compound & case & theory & remark & result \\
\hline
bare Mo(110) surface & C atom (bonded to 3 H and S) of intact adsorbed MeSH, coverage 0.89 per nm² & RPBE ΔSCF on r2SCAN+rVV10 geometries & its lab check passed, but had no case like this; at best metastable, as a reacted form is lower & C 1s core-electron binding energy (CEBE) from E$_{F}$ on a scale anchored to one measured line 285.06 eV \\
(101)-oriented α-cristobalite SiO$_{2}$ with a single-silanol surface concentration of 4.9 × 10¹⁴ cm⁻² & C atom (in C5H13OSi; bonded to H, O and 2 C) of the adsorbed product of the step O-SiMe2(NMe2)* + iPrOH → O-SiMe2(OiPr)* + HNMe2 (earlier: SiMe2(NMe2)2 binds at O-H and loses NMe2 as HNMe2), coverage 0.61 per nm² & PBEsol ΔSCF on r2SCAN+rVV10 geometries & its lab check passed, but had no case like this; the product may have lower forms & C 1s core-level binding energy (CLBE, from the surface's pre-adsorption vacuum level, aligned to one measured peak) 292.61 eV \\
NH$_{2}$- and H-passivated Si(100)-2×1 (one of each per dimer, NH$_{2}$ lining one side of the row and H the other) & C atom (in C9H24HfN3; bonded to 3 H and N; one of 3 alike) of the adsorbed product of the step N-H* + Hf(NEtMe)4 → N-Hf(NEtMe)3* + HNEtMe, coverage 0.85 per nm² & HSE06 ΔSCF on r2SCAN+rVV10 geometries & its lab check passed, but had no case like this; the product may have lower forms & C 1s core-level binding energy (CLBE, from the surface's pre-adsorption vacuum level, aligned to one measured peak) 289.66 eV \\
HfO$_{2}$($\bar{1}$11) (monoclinic, fluorinated, F coverage 18.3 nm⁻²) & C atom (bonded to H, O and 2 C) of intact adsorbed iPrOH, coverage 0.76 per nm² & r2SCAN ΔSCF on r2SCAN+rVV10 geometries & its lab check passed, but had no case like this; the surface is metastable, as it has a lower form; a bond of the surface opens & C 1s core-level binding energy (CLBE, from the surface's pre-adsorption vacuum level, aligned to one measured peak) 292.86 eV \\
Ir(111) surface with a 1/4 ML (2×2) oxygen overlayer in fcc hollow sites & C atom (bonded to 3 H and Pt; 4.3 Å above the adsorbate-free surface's top heavy atom; one of 2 alike) of intact adsorbed Pt(MeCp)Me3, coverage 0.98 per nm² & r2SCAN ΔSCF on r2SCAN+rVV10 geometries & its lab check passed, but had no case like this; a charge-transfer final state, so the main line may lie higher & C 1s core-electron binding energy (CEBE) from E$_{F}$ on a scale anchored to one measured line 283.97 eV \\
bare Cu(111) surface & C atom (bonded to H and 2 C, and to Cu of the surface; one of 2 alike) of intact adsorbed benzaldehyde, coverage 1.14 per nm² & r2SCAN ΔSCF on r2SCAN+rVV10 geometries & its lab check passed, but had no case like this & C 1s core-electron binding energy (CEBE) from E$_{F}$ on a scale anchored to one measured line 284.47 eV \\
(0001)-oriented 4H-SiC with all top-layer Si atoms capped 1:1 by H & surface C atom (bonded to 4 Si; 0.6 Å below the surface's top heavy atom; one of 12 alike) & r2SCAN ΔSCF on r2SCAN+rVV10 geometries & - & C 1s XPS binding energy on the vacuum scale with single-line experimental calibration 288.00 eV; C 1s core-level shift with respect to the substrate line 0.04 eV; C 1s CLS in the initial-state approximation, relative to the substrate peak -0.10 eV; C 1s final-state shift vs. the substrate line 0.14 eV \\
gaseous 2-dimethylaminoethanol (Hdmae) & C atom (bonded to 2 H, O and C), isolated molecule & PBEsol ΔSCF on r2SCAN+rVV10 geometries & - & C 1s XPS binding energy on the vacuum scale with single-line experimental calibration 291.97 eV; C 1s binding energy shift relative to C bonded to 4 H in gas-phase CH$_{4}$ 1.13 eV \\
bare W(110) & C atom (bonded to O and Mo, and to 3 W of the surface; one of 3 alike) of intact adsorbed Mo(CO)6, coverage 0.88 per nm² & RPBE ΔSCF on r2SCAN+rVV10 geometries & its lab check passed, but had no case like this; at best metastable, as a reacted form is lower & C 1s core-electron binding energy (CEBE) from E$_{F}$ on a scale anchored to one measured line 284.58 eV \\
pristine RuAl (110) facet & C atom (in C4H10AlO; bonded to H, O and 2 C) of reacted AlMe2(OiPr) (split into C4H10AlO (on Al and Ru) and CH3 (on Ru)), coverage 1.00 per nm² & RPBE ΔSCF on r2SCAN+rVV10 geometries & its lab check passed, but had no case like this; other products may be lower & C 1s core-electron binding energy (CEBE) from E$_{F}$ on a scale anchored to one measured line 286.58 eV \\
gaseous (1,3-cyclohexadiene)(methylcyclopentadienyl)iridium (Ir(MeCp)(chd)) & C atom (bonded to H, 2 C and Ir; C-C 1.43 to 1.44 Å, C-Ir 2.11 Å; one of 2 alike), isolated molecule & PBEsol ΔSCF on r2SCAN+rVV10 geometries & its lab check passed, but lacked some of these elements & C 1s XPS binding energy on the vacuum scale with single-line experimental calibration 290.06 eV; C 1s binding energy shift relative to C bonded to 4 H in gas-phase CH$_{4}$ -0.78 eV \\
bare Ru(0001) surface & C atom (in C9H15Pt; bonded to H, 2 C and Pt, and to Ru of the surface; C-C 1.46 to 1.48 Å, C-Pt 2.42 Å, C-surface Ru 2.24 Å; one of 2 alike) of the adsorbed product of the step Pt(MeCp)Me3 → C9H15Pt* + H* (Pt(MeCp)Me3 dissociates at a C-H bond of the ring's methyl), coverage 0.99 per nm² & r2SCAN ΔSCF on r2SCAN+rVV10 geometries & its lab check passed, but had no case like this; the product may have lower forms & C 1s core-electron binding energy (CEBE) from E$_{F}$ on a scale anchored to one measured line 284.64 eV \\
pristine α-Al$_{2}$O$_{3}$(0001) & C atom (bonded to 3 H and C) of intact adsorbed Pt(MeCp)Me3, coverage 0.73 per nm² & PBEsol ΔSCF on r2SCAN+rVV10 geometries & its lab check passed, but had no case like this & C 1s core-level binding energy (CLBE, from the surface's pre-adsorption vacuum level, aligned to one measured peak) 290.09 eV \\
β-Si$_{3}$N$_{4}$(0001) slab terminated by 6.0 NH$_{2}$ and 6.0 NH per square nanometer of surface & C atom (in C4H12NSi; bonded to N and 3 C) of the adsorbed product of the step N-H* + SiH2(NHtBu)2 → N-SiH2(NHtBu)* + tBuNH2, coverage 0.67 per nm² & HSE06 ΔSCF on r2SCAN+rVV10 geometries & its lab check passed, but had no case like this; the product may have lower forms & C 1s core-level binding energy (CLBE, from the surface's pre-adsorption vacuum level, aligned to one measured peak) 290.57 eV \\
pristine AlN (10$\bar{1}$0) facet & C atom (bonded to 3 H and N; C-N 1.45 Å; one of 2 alike) of intact adsorbed SiH(NMe2)3, coverage 1.08 per nm² & r2SCAN ΔSCF on r2SCAN+rVV10 geometries & its lab check passed, but had no case like this; at best metastable, as a reacted form is lower & C 1s core-level binding energy (CLBE, from the surface's pre-adsorption vacuum level, aligned to one measured peak) 292.46 eV \\